DFT results

Within DFT-PBEsol, Cu4 Mn1 Zn5 (P4/mmm) is found to have an a-axis length of 2.666 Å, a lattice constant c of 17.48 Å, a ρ_calc of 8.506 g cm⁻³ and a mean NN distance of 2.567 Å.